{"compound": "Cu3Au-type Pd₃Ti at Ti richness 0.35", "method": "Our DFT code (PBE, five facets)", "mean surface energy [J/m²]": 1.45, "mean surface stress [N/m]": 0.795}
{"compound": "Ir3Ta (L12) at Ta richness 0.46", "method": "Our DFT code (PBE, five facets)", "mean surface energy [J/m²]": 2.86, "percentage of exposed {100} facets [%]": 15.5, "fraction of the surface made up of the dominant crystal faces [%]": 57.6, "WF spread [meV]": 380}
{"compound": "NbMo (B₂) under conditions of molybdenum richness 0", "method": "VASP (PBEsol)", "mean surface energy [J/m²]": 2.38, "WF spread [meV]": 234, "mean surface stress [N/m]": 2.08}
{"compound": "RuAl (B2) at Al richness 0.95", "method": "PBE", "mean surface energy [J/m²]": 1.36, "WF spread [meV]": 102, "mean surface stress [N/m]": -1.84}